Relaxed structures from a DFT study of SiH2(NHtBu)2 adsorbed on bare rutile TiO2(110)

They can include metastable forms and reference structures, such as a clean host or a free molecule. Learned potentials proposed many of the starting structures, and made any amorphous part.

A slab (C8H38N2O104SiTi48), relaxed in r2SCAN+rVV10 with the first 72 atoms held:
201
Lattice="13.4659 0 0 -6.2412 11.3637 0 0 0 34" pbc="T T F"
H 0.753 0.41 5
H 3.339 1.83 5
H 5.926 3.251 5
H 8.512 4.671 5
H -2.368 6.092 5
H 0.219 7.512 5
H 2.805 8.933 5
H 5.391 10.353 5
H 6.344 0.696 5.433
O 2.668 1.247 5.391
H 8.93 2.116 5.433
O 5.254 2.667 5.391
H 11.517 3.537 5.433
O 7.84 4.088 5.391
H 0.637 4.957 5.433
O 10.427 5.508 5.391
H 3.224 6.378 5.433
O -0.453 6.929 5.391
H 5.81 7.798 5.433
O 2.134 8.349 5.391
H 8.396 9.219 5.433
O 4.72 9.77 5.391
H -2.483 10.639 5.433
O 7.306 11.19 5.391
O 6.733 0 6.001
O 9.319 1.421 6.001
O -1.56 2.841 6.001
O 1.026 4.261 6.001
O 3.612 5.682 6.001
O 6.199 7.102 6.001
O -4.681 8.523 6.001
O -2.095 9.943 6.001
Ti 0 0 7.27
O 11.562 0.402 7.27
Ti 8.026 0.71 7.27
O 4.49 1.019 7.27
Ti 2.586 1.421 7.27
O 0.682 1.822 7.27
Ti 10.612 2.131 7.27
O 7.077 2.439 7.27
Ti 5.173 2.841 7.27
O 3.269 3.243 7.27
Ti -0.267 3.551 7.27
O 9.663 3.86 7.27
Ti 7.759 4.261 7.27
O 5.855 4.663 7.27
Ti 2.319 4.972 7.27
O -1.217 5.28 7.27
Ti -3.121 5.682 7.27
O 8.441 6.084 7.27
Ti 4.905 6.392 7.27
O 1.37 6.7 7.27
Ti -0.534 7.102 7.27
O -2.438 7.504 7.27
Ti 7.492 7.813 7.27
O 3.956 8.121 7.27
Ti 2.052 8.523 7.27
O 0.148 8.925 7.27
Ti -3.388 9.233 7.27
O 6.542 9.541 7.27
Ti 4.638 9.943 7.27
O 2.735 10.345 7.27
Ti -0.801 10.653 7.27
O -4.337 10.962 7.27
O 6.733 0 8.538
O 9.319 1.421 8.538
O -1.56 2.841 8.538
O 1.026 4.261 8.538
O 3.612 5.682 8.538
O 6.199 7.102 8.538
O -4.681 8.523 8.538
O -2.095 9.943 8.538
O 2.593 1.396 9.329
O 5.169 2.809 9.304
O 7.774 4.241 9.296
O -3.103 5.661 9.301
O -0.511 7.085 9.301
O 2.077 8.508 9.296
O 4.683 9.939 9.303
O -6.208 11.354 9.329
Ti 6.455 3.504 10.437
Ti 3.408 9.227 10.437
Ti 3.852 2.069 10.506
Ti 9.067 4.93 10.456
O 5.535 5.248 10.531
Ti -1.796 6.356 10.453
O 8.126 6.664 10.532
Ti 0.804 7.786 10.456
O -2.749 8.084 10.524
O -0.162 9.508 10.532
Ti 6.015 10.654 10.506
O 2.423 10.935 10.531
O 4.837 0.397 10.575
Ti 1.327 0.67 10.592
O 11.243 0.995 10.556
O 7.417 1.823 10.554
O 0.361 2.419 10.559
O 10.003 3.249 10.555
O 2.95 3.836 10.556
O -0.876 4.672 10.551
O 1.714 6.092 10.555
O 4.304 7.509 10.553
O 6.891 8.922 10.575
O -3.987 10.337 10.577
Ti 9.339 1.394 10.667
Ti -1.535 2.811 10.668
Ti 1.049 4.229 10.668
Ti 3.635 5.656 10.666
Ti 6.22 7.077 10.66
Ti -4.654 8.486 10.66
Ti -2.067 9.906 10.66
Ti 0.513 11.337 10.662
O 5.199 2.849 11.833
O 7.771 4.254 11.829
O -3.108 5.678 11.841
O -0.524 7.097 11.841
O 2.065 8.517 11.829
O 4.631 9.933 11.832
O 2.596 1.414 11.887
O -6.227 11.359 11.887
O 9.326 1.407 12.522
O -1.549 2.842 12.521
O 1.03 4.257 12.52
O 3.63 5.674 12.522
O 6.226 7.047 12.515
O -4.63 8.461 12.514
O -2.06 9.873 12.514
O 0.534 11.317 12.516
Ti 5.196 2.804 13.624
Ti 7.768 4.24 13.614
Ti -3.108 5.67 13.628
Ti -0.519 7.092 13.628
Ti 2.077 8.511 13.613
Ti 4.669 9.909 13.623
O 4.523 1.031 13.835
Ti 2.601 1.427 13.81
O 6.526 9.526 13.832
Ti 7.223 11.361 13.809
O 11.589 0.35 13.905
O 7.087 2.464 13.934
O 3.309 3.198 13.906
O 3.941 8.131 13.933
O -4.331 10.964 13.918
Ti 8.057 0.683 13.994
O 0.717 1.773 13.976
Ti 10.619 2.132 13.974
Ti -0.262 3.556 13.987
O 9.657 3.89 13.955
O 5.91 4.61 13.954
Ti 2.326 4.974 13.973
O -1.227 5.313 13.961
O 8.486 6.021 13.973
Ti 4.924 6.357 13.993
O 1.358 6.728 13.954
O -2.398 7.444 13.992
Ti 7.508 7.766 13.953
O 0.188 8.86 13.973
Ti -3.368 9.21 13.963
O 2.761 10.276 13.953
Ti -0.76 10.622 13.954
O 6.732 -0.001 15.061
O 9.352 1.389 15.068
O -1.551 2.829 15.056
O 1.042 4.254 15.055
O 3.633 5.643 15.068
O 6.211 7.11 15.06
O 8.766 8.544 15.053
O -2.092 9.976 15.054
H 4.602 3.389 15.813
H 4.487 10.729 15.808
H 3.57 0.33 15.864
H 7.626 9.952 15.859
H 5.513 1.805 15.998
H 5.333 9.107 15.981
N 2.888 1.054 16.13
N 7.379 10.916 16.127
C 4.888 2.565 16.473
C 5.028 10.04 16.463
H 11.755 1.411 16.777
H 2.328 3.637 16.765
Si 1.653 0.061 16.963
C 3.645 1.956 17.126
C 6.211 10.754 17.122
H 5.5 3.028 17.249
H 4.308 9.767 17.237
H -3.904 10.18 17.367
C 11.975 0.75 17.614
C 2.75 3.091 17.606
H 4.789 0.292 17.942
H 6.995 8.885 17.918
H 1.227 0.831 18.133
H 11.059 0.613 18.191
H 1.932 2.743 18.235
H 3.351 3.785 18.197
C 4.145 1.1 18.299
H 12.702 1.241 18.259
C 6.664 9.86 18.285
H 3.331 0.667 18.881
H 7.471 10.306 18.869
H 4.728 1.725 18.978
H 5.825 9.701 18.965

A slab (C8H38N2O104SiTi48), relaxed in r2SCAN+rVV10 with the first 72 atoms held:
201
Lattice="13.4659 0 0 -6.2412 11.3637 0 0 0 34" pbc="T T F"
H 0.753 0.41 5
H 3.339 1.83 5
H 5.926 3.251 5
H 8.512 4.671 5
H -2.368 6.092 5
H 0.219 7.512 5
H 2.805 8.933 5
H 5.391 10.353 5
H 6.344 0.696 5.433
O 2.668 1.247 5.391
H 8.93 2.116 5.433
O 5.254 2.667 5.391
H 11.517 3.537 5.433
O 7.84 4.088 5.391
H 0.637 4.957 5.433
O 10.427 5.508 5.391
H 3.224 6.378 5.433
O -0.453 6.929 5.391
H 5.81 7.798 5.433
O 2.134 8.349 5.391
H 8.396 9.219 5.433
O 4.72 9.77 5.391
H -2.483 10.639 5.433
O 7.306 11.19 5.391
O 6.733 0 6.001
O 9.319 1.421 6.001
O -1.56 2.841 6.001
O 1.026 4.261 6.001
O 3.612 5.682 6.001
O 6.199 7.102 6.001
O -4.681 8.523 6.001
O -2.095 9.943 6.001
Ti 0 0 7.27
O 11.562 0.402 7.27
Ti 8.026 0.71 7.27
O 4.49 1.019 7.27
Ti 2.586 1.421 7.27
O 0.682 1.822 7.27
Ti 10.612 2.131 7.27
O 7.077 2.439 7.27
Ti 5.173 2.841 7.27
O 3.269 3.243 7.27
Ti -0.267 3.551 7.27
O 9.663 3.86 7.27
Ti 7.759 4.261 7.27
O 5.855 4.663 7.27
Ti 2.319 4.972 7.27
O -1.217 5.28 7.27
Ti -3.121 5.682 7.27
O 8.441 6.084 7.27
Ti 4.905 6.392 7.27
O 1.37 6.7 7.27
Ti -0.534 7.102 7.27
O -2.438 7.504 7.27
Ti 7.492 7.813 7.27
O 3.956 8.121 7.27
Ti 2.052 8.523 7.27
O 0.148 8.925 7.27
Ti -3.388 9.233 7.27
O 6.542 9.541 7.27
Ti 4.638 9.943 7.27
O 2.735 10.345 7.27
Ti -0.801 10.653 7.27
O -4.337 10.962 7.27
O 6.733 0 8.538
O 9.319 1.421 8.538
O -1.56 2.841 8.538
O 1.026 4.261 8.538
O 3.612 5.682 8.538
O 6.199 7.102 8.538
O -4.681 8.523 8.538
O -2.095 9.943 8.538
O 2.587 1.397 9.31
O 5.187 2.826 9.301
O 7.772 4.245 9.304
O -3.101 5.668 9.304
O -0.511 7.093 9.304
O 2.075 8.513 9.301
O 4.673 9.94 9.31
O -6.227 11.35 9.323
Ti 3.878 2.084 10.44
Ti 1.284 0.652 10.525
O 10 3.252 10.55
Ti 6.479 3.516 10.464
O 2.952 3.834 10.546
O -0.87 4.677 10.549
Ti 9.076 4.94 10.457
O 5.536 5.248 10.546
Ti -1.787 6.359 10.46
O 8.125 6.666 10.536
Ti 0.807 7.792 10.46
O -2.751 8.089 10.539
Ti 3.405 9.231 10.451
O -0.164 9.514 10.548
Ti 5.986 10.636 10.548
O 4.831 0.404 10.558
O 11.241 0.998 10.566
O 7.412 1.829 10.557
O 0.365 2.417 10.562
O 1.714 6.092 10.558
O 4.3 7.507 10.556
O 6.889 8.923 10.567
O -3.99 10.343 10.57
O 2.415 10.937 10.551
Ti 9.338 1.398 10.675
Ti -1.539 2.815 10.671
Ti 1.053 4.23 10.674
Ti 3.633 5.66 10.677
Ti 6.216 7.078 10.662
Ti -4.654 8.487 10.661
Ti -2.07 9.912 10.672
Ti 0.509 11.34 10.683
O 2.612 1.426 11.843
O 5.184 2.833 11.839
O 7.772 4.254 11.843
O -3.107 5.675 11.842
O -0.521 7.096 11.844
O 2.065 8.51 11.838
O 4.638 9.928 11.842
O -6.221 11.348 11.873
O 9.311 1.426 12.523
O -1.557 2.87 12.513
O 1.043 4.261 12.529
O 3.631 5.665 12.531
O 6.219 7.07 12.516
O 8.815 8.466 12.515
O -2.066 9.907 12.524
O 0.499 11.349 12.533
Ti 2.612 1.387 13.636
Ti 5.182 2.831 13.626
Ti 7.769 4.244 13.633
Ti -3.11 5.676 13.631
Ti -0.512 7.095 13.634
Ti 2.07 8.513 13.625
Ti 4.655 9.933 13.671
Ti 0.003 0.029 13.813
O 11.599 0.385 13.845
O 0.722 1.784 13.924
O 3.943 8.146 13.949
O 6.515 9.547 13.909
O 2.747 10.285 13.936
O -4.322 10.982 13.866
Ti 8.042 0.697 14.009
O 4.489 1.047 13.954
Ti 10.615 2.134 13.98
O 7.07 2.474 13.969
O 3.316 3.191 13.963
Ti -0.262 3.566 13.981
O 9.65 3.897 13.966
O 5.895 4.608 13.964
Ti 2.334 4.951 14.012
O -1.228 5.318 13.97
O 8.483 6.03 13.972
Ti 4.916 6.373 13.989
O 1.355 6.726 13.966
O -2.405 7.446 13.976
Ti 7.512 7.791 13.956
O 0.184 8.866 13.972
Ti -3.362 9.214 13.973
Ti -0.778 10.639 14.008
O 9.355 1.389 15.068
O -1.544 2.824 15.05
O 1.04 4.233 15.075
O 3.634 5.675 15.078
O 6.224 7.086 15.058
O -4.705 8.567 15.063
O -2.098 9.934 15.067
O 0.503 11.352 15.08
H 4.712 10.309 15.657
H 2.015 1.735 15.933
H 7.855 10.153 15.979
H 2.749 0.085 16.168
N 7.274 10.986 16.16
C 2.181 0.897 16.621
H 3.462 7.773 16.654
H -0.293 2.237 16.797
H 6.278 8.101 16.809
Si 5.722 10.333 16.774
C 0.844 0.432 17.204
H 2.789 1.306 17.43
H 5.2 6.182 17.474
N 5.887 8.786 17.452
H 3.153 9.309 17.503
C 0.066 1.665 17.65
C 3.451 8.263 17.631
H 5.1 11.274 17.717
H -4.531 10.004 18.086
H 0.734 2.303 18.232
H 2.689 7.776 18.244
H 12.682 1.415 18.282
C 4.832 8.153 18.291
C 5.202 6.681 18.446
C -5.097 10.885 18.398
H 6.194 6.583 18.891
H 7.455 10.542 18.884
H 1.734 0.07 19.134
H 4.48 6.175 19.089
H 4.574 9.892 19.576
C 4.817 8.831 19.659
H 5.792 8.736 20.139
H 4.065 8.368 20.302

A slab (C8H38N2O104SiTi48), relaxed in r2SCAN+rVV10 with the first 72 atoms held:
201
Lattice="13.4659 0 0 -6.2412 11.3637 0 0 0 34" pbc="T T F"
H 0.753 0.41 5
H 3.339 1.83 5
H 5.926 3.251 5
H 8.512 4.671 5
H -2.368 6.092 5
H 0.219 7.512 5
H 2.805 8.933 5
H 5.391 10.353 5
H 6.344 0.696 5.433
O 2.668 1.247 5.391
H 8.93 2.116 5.433
O 5.254 2.667 5.391
H 11.517 3.537 5.433
O 7.84 4.088 5.391
H 0.637 4.957 5.433
O 10.427 5.508 5.391
H 3.224 6.378 5.433
O -0.453 6.929 5.391
H 5.81 7.798 5.433
O 2.134 8.349 5.391
H 8.396 9.219 5.433
O 4.72 9.77 5.391
H -2.483 10.639 5.433
O 7.306 11.19 5.391
O 6.733 0 6.001
O 9.319 1.421 6.001
O -1.56 2.841 6.001
O 1.026 4.261 6.001
O 3.612 5.682 6.001
O 6.199 7.102 6.001
O -4.681 8.523 6.001
O -2.095 9.943 6.001
Ti 0 0 7.27
O 11.562 0.402 7.27
Ti 8.026 0.71 7.27
O 4.49 1.019 7.27
Ti 2.586 1.421 7.27
O 0.682 1.822 7.27
Ti 10.612 2.131 7.27
O 7.077 2.439 7.27
Ti 5.173 2.841 7.27
O 3.269 3.243 7.27
Ti -0.267 3.551 7.27
O 9.663 3.86 7.27
Ti 7.759 4.261 7.27
O 5.855 4.663 7.27
Ti 2.319 4.972 7.27
O -1.217 5.28 7.27
Ti -3.121 5.682 7.27
O 8.441 6.084 7.27
Ti 4.905 6.392 7.27
O 1.37 6.7 7.27
Ti -0.534 7.102 7.27
O -2.438 7.504 7.27
Ti 7.492 7.813 7.27
O 3.956 8.121 7.27
Ti 2.052 8.523 7.27
O 0.148 8.925 7.27
Ti -3.388 9.233 7.27
O 6.542 9.541 7.27
Ti 4.638 9.943 7.27
O 2.735 10.345 7.27
Ti -0.801 10.653 7.27
O -4.337 10.962 7.27
O 6.733 0 8.538
O 9.319 1.421 8.538
O -1.56 2.841 8.538
O 1.026 4.261 8.538
O 3.612 5.682 8.538
O 6.199 7.102 8.538
O -4.681 8.523 8.538
O -2.095 9.943 8.538
O 2.603 1.402 9.309
O 5.188 2.823 9.302
O 7.785 4.248 9.305
O -3.102 5.669 9.312
O -0.518 7.084 9.309
O 2.075 8.504 9.308
O 4.657 9.923 9.308
O -6.218 11.345 9.308
Ti 1.313 0.695 10.47
O 11.246 0.992 10.542
Ti 3.889 2.129 10.466
Ti -1.543 2.835 10.549
Ti 6.483 3.544 10.45
O 2.946 3.83 10.548
Ti 9.067 4.971 10.475
Ti -1.816 6.389 10.473
Ti 0.78 7.792 10.461
Ti 3.365 9.216 10.472
Ti 5.953 10.634 10.46
O 2.417 10.933 10.532
Ti 0.497 11.345 10.525
O 4.846 0.409 10.566
Ti 9.338 1.407 10.623
O 7.419 1.823 10.569
O 0.355 2.405 10.558
O 10.004 3.241 10.555
O -0.88 4.662 10.575
O 5.54 5.251 10.561
O 1.708 6.084 10.579
O 8.127 6.673 10.561
O 4.299 7.507 10.569
O -2.748 8.099 10.561
O 6.888 8.93 10.584
O -0.16 9.518 10.556
O -3.989 10.349 10.577
Ti 1.038 4.249 10.672
Ti 3.627 5.669 10.66
Ti 6.211 7.089 10.656
Ti -4.664 8.513 10.662
Ti -2.08 9.934 10.685
O 5.178 2.838 11.841
O 7.77 4.256 11.849
O 2.602 1.411 11.856
O -3.106 5.671 11.864
O -0.521 7.102 11.859
O 2.065 8.518 11.857
O 4.649 9.938 11.855
O -6.232 11.357 11.861
O 11.91 2.814 12.532
O 0.524 11.326 12.53
O 9.345 1.378 12.554
O 1.033 4.227 12.558
O 3.629 5.658 12.551
O 6.215 7.082 12.551
O -4.65 8.506 12.557
O -2.052 9.937 12.57
Ti 2.6 1.405 13.642
Ti 5.184 2.824 13.62
Ti 7.771 4.242 13.632
Ti -0.519 7.09 13.642
Ti 2.067 8.499 13.641
Ti 4.657 9.931 13.639
Ti -6.218 11.345 13.644
Ti 7.955 0.62 13.742
Ti -3.101 5.664 13.653
Ti 10.765 2.164 13.825
O 7.07 2.43 13.899
O 11.583 0.352 13.992
O 4.485 1.044 13.988
O 0.727 1.763 13.993
O 3.308 3.181 13.983
Ti -0.181 3.57 14.018
O 9.661 3.863 13.964
O 5.902 4.584 14.003
Ti 2.377 4.973 14.005
O -1.212 5.306 13.977
O 8.482 6.011 13.985
Ti 4.935 6.383 14.003
O 1.369 6.73 13.971
O -2.397 7.441 13.996
Ti 7.496 7.786 13.999
O 3.944 8.16 13.998
O 0.194 8.869 14.015
Ti -3.409 9.191 14.014
O 6.53 9.574 13.985
O 2.773 10.31 13.98
Ti -0.846 10.606 14.037
O -4.346 10.983 13.981
O 6.77 0.025 15.073
O -1.544 2.814 15.064
O 1.058 4.26 15.109
O 3.64 5.67 15.094
O 6.219 7.08 15.092
O 8.793 8.495 15.098
O -2.088 9.923 15.123
O 9.289 1.495 15.19
H 7.846 3.508 16.134
H 7.145 0.79 16.445
Si 8.815 2.411 16.416
H -2.235 5.19 16.392
H 9.468 5.501 16.413
H 2.66 10.38 16.508
H 10.984 2.721 16.919
C 10.366 5.398 17.03
N 7.633 1.257 17.276
N 10.099 2.951 17.37
H 0.281 10.178 17.41
H 3.857 11.349 17.382
H -2.938 6.359 17.524
C 2.969 10.725 17.496
H 6.917 1.787 17.772
C 10.201 4.264 18.051
H 3.236 9.859 18.102
C 8.08 0.114 18.184
H 8.051 4.543 18.268
H -1.135 4.036 18.355
C 0.623 10.575 18.368
H -0.205 11.117 18.832
C 8.948 4.498 18.892
C -2.033 4.211 18.952
H 0.883 9.739 19.018
H 9.395 1.356 19.371
H 9.021 5.454 19.413
C 8.534 0.702 19.512
H -1.907 5.155 19.486
H 8.827 3.709 19.636
H 11.34 3.405 19.682
H 7.73 1.268 19.99
H 2.575 11.256 20.185

A slab (C8H38N2O104SiTi48, net moment 1 μB), relaxed in r2SCAN+rVV10 with the first 72 atoms held:
201
Lattice="13.4659 0 0 -6.2412 11.3637 0 0 0 34" pbc="T T F"
H 0.753 0.41 5
H 3.339 1.83 5
H 5.926 3.251 5
H 8.512 4.671 5
H -2.368 6.092 5
H 0.219 7.512 5
H 2.805 8.933 5
H 5.391 10.353 5
H 6.344 0.696 5.433
O 2.668 1.247 5.391
H 8.93 2.116 5.433
O 5.254 2.667 5.391
H 11.517 3.537 5.433
O 7.84 4.088 5.391
H 0.637 4.957 5.433
O 10.427 5.508 5.391
H 3.224 6.378 5.433
O -0.453 6.929 5.391
H 5.81 7.798 5.433
O 2.134 8.349 5.391
H 8.396 9.219 5.433
O 4.72 9.77 5.391
H -2.483 10.639 5.433
O 7.306 11.19 5.391
O 6.733 0 6.001
O 9.319 1.421 6.001
O -1.56 2.841 6.001
O 1.026 4.261 6.001
O 3.612 5.682 6.001
O 6.199 7.102 6.001
O -4.681 8.523 6.001
O -2.095 9.943 6.001
Ti 0 0 7.27
O 11.562 0.402 7.27
Ti 8.026 0.71 7.27
O 4.49 1.019 7.27
Ti 2.586 1.421 7.27
O 0.682 1.822 7.27
Ti 10.612 2.131 7.27
O 7.077 2.439 7.27
Ti 5.173 2.841 7.27
O 3.269 3.243 7.27
Ti -0.267 3.551 7.27
O 9.663 3.86 7.27
Ti 7.759 4.261 7.27
O 5.855 4.663 7.27
Ti 2.319 4.972 7.27
O -1.217 5.28 7.27
Ti -3.121 5.682 7.27
O 8.441 6.084 7.27
Ti 4.905 6.392 7.27
O 1.37 6.7 7.27
Ti -0.534 7.102 7.27
O -2.438 7.504 7.27
Ti 7.492 7.813 7.27
O 3.956 8.121 7.27
Ti 2.052 8.523 7.27
O 0.148 8.925 7.27
Ti -3.388 9.233 7.27
O 6.542 9.541 7.27
Ti 4.638 9.943 7.27
O 2.735 10.345 7.27
Ti -0.801 10.653 7.27
O -4.337 10.962 7.27
O 6.733 0 8.538
O 9.319 1.421 8.538
O -1.56 2.841 8.538
O 1.026 4.261 8.538
O 3.612 5.682 8.538
O 6.199 7.102 8.538
O -4.681 8.523 8.538
O -2.095 9.943 8.538
O 2.6 1.402 9.311
O 5.19 2.825 9.306
O 7.78 4.249 9.309
O -3.101 5.67 9.314
O -0.516 7.085 9.314
O 2.07 8.503 9.311
O 4.659 9.924 9.311
O -6.219 11.345 9.313
Ti 1.314 0.69 10.47
O 11.241 0.995 10.543
Ti 3.89 2.127 10.46
Ti 6.482 3.545 10.46
Ti 9.07 4.963 10.469
Ti -1.815 6.388 10.473
Ti 0.777 7.793 10.467
Ti 3.364 9.216 10.463
Ti 5.951 10.638 10.467
O 2.415 10.939 10.538
Ti 0.495 11.346 10.529
O 4.847 0.404 10.569
Ti 9.336 1.406 10.618
O 7.424 1.819 10.562
O 0.352 2.412 10.556
Ti -1.536 2.835 10.55
O 10.006 3.237 10.565
O 2.943 3.835 10.557
O -0.879 4.655 10.569
O 5.535 5.257 10.558
O 1.712 6.079 10.58
O 8.124 6.68 10.564
O 4.3 7.502 10.578
O -2.751 8.104 10.566
O 6.892 8.924 10.578
O -0.163 9.525 10.551
O -3.984 10.347 10.584
Ti 1.041 4.25 10.677
Ti 3.629 5.671 10.66
Ti 6.213 7.09 10.659
Ti -4.669 8.508 10.662
Ti -2.082 9.93 10.685
O 5.177 2.838 11.845
O 2.601 1.412 11.859
O 7.768 4.258 11.854
O -3.106 5.673 11.867
O -0.521 7.101 11.864
O 2.064 8.52 11.862
O 4.65 9.936 11.859
O -6.232 11.356 11.866
O 11.911 2.812 12.537
O 0.522 11.327 12.533
O 9.345 1.379 12.56
O 1.03 4.229 12.561
O 3.629 5.657 12.556
O 6.214 7.082 12.556
O -4.651 8.508 12.561
O -2.051 9.935 12.574
Ti 2.601 1.406 13.642
Ti 5.182 2.825 13.623
Ti 7.77 4.242 13.635
Ti -0.519 7.091 13.647
Ti 2.068 8.499 13.642
Ti 4.656 9.93 13.64
Ti -6.218 11.344 13.647
Ti 7.957 0.622 13.742
Ti -3.102 5.663 13.652
Ti 10.763 2.163 13.824
O 7.068 2.43 13.898
O 11.584 0.351 13.992
O 4.484 1.046 13.989
O 0.726 1.762 13.994
O 3.307 3.181 13.982
Ti -0.184 3.569 14.023
O 9.66 3.863 13.96
O 5.901 4.584 14.006
Ti 2.377 4.974 14.007
O -1.213 5.307 13.979
O 8.483 6.01 13.986
Ti 4.934 6.382 14.005
O 1.367 6.73 13.973
O -2.397 7.441 13.997
Ti 7.496 7.786 14.002
O 3.944 8.161 13.999
O 0.195 8.869 14.017
Ti -3.409 9.191 14.014
O 6.53 9.575 13.988
O 2.773 10.31 13.981
Ti -0.845 10.607 14.039
O -4.348 10.984 13.981
O 6.77 0.026 15.075
O 11.919 2.814 15.066
O 1.057 4.259 15.111
O 3.639 5.671 15.097
O 6.219 7.08 15.094
O 8.794 8.495 15.1
O -2.088 9.924 15.125
O 9.288 1.496 15.194
H 7.843 3.507 16.133
H 7.143 0.79 16.448
Si 8.813 2.411 16.42
H -2.245 5.192 16.404
H 9.458 5.5 16.422
H 2.659 10.384 16.516
H 10.98 2.724 16.928
C 10.355 5.399 17.041
N 7.629 1.259 17.28
N 10.093 2.951 17.378
H 0.277 10.184 17.413
H 3.854 11.355 17.392
H -2.952 6.36 17.536
C 2.966 10.729 17.504
H 6.913 1.79 17.775
C 10.188 4.264 18.061
H 3.234 9.864 18.111
C 8.076 0.117 18.191
H 8.036 4.533 18.267
H -1.148 4.043 18.378
C 0.62 10.576 18.372
H -0.207 11.116 18.841
C 8.93 4.494 18.895
C -2.051 4.214 18.969
H 0.883 9.738 19.018
H 9.387 1.362 19.38
H 8.995 5.451 19.415
C 8.529 0.704 19.519
H -1.932 5.157 19.506
H 8.81 3.706 19.641
H 11.32 3.405 19.697
H 7.723 1.266 19.999
H 2.573 11.257 20.19

The free adsorbate (C8H22N2Si), relaxed in r2SCAN+rVV10:
33
C8H22N2Si
Si 0.624 -1.192 0.438
H 0.254 -0.858 1.842
H 1.152 -2.587 0.429
C -3.079 -0.97 -1.304
C -2.203 -1.054 -0.057
C -2.455 -2.389 0.654
C -2.549 0.104 0.883
N -0.799 -0.942 -0.484
H -4.136 -1.027 -1.038
H -2.909 -0.027 -1.828
H -2.857 -1.794 -1.987
H -1.837 -2.47 1.551
H -3.501 -2.481 0.959
H -2.21 -3.224 -0.006
H -3.59 0.041 1.209
H -2.397 1.058 0.376
H -1.916 0.085 1.771
H -0.687 -1.007 -1.485
C 0.917 1.919 -0.009
C 2.223 1.139 -0.132
C 3.104 1.424 1.089
C 2.956 1.563 -1.405
N 1.933 -0.3 -0.217
H 0.271 1.738 -0.868
H 0.369 1.635 0.892
H 1.131 2.988 0.053
H 2.593 1.121 2.005
H 4.041 0.865 1.023
H 3.348 2.486 1.164
H 2.333 1.376 -2.281
H 3.884 0.997 -1.52
H 3.212 2.624 -1.375
H 2.779 -0.839 -0.344
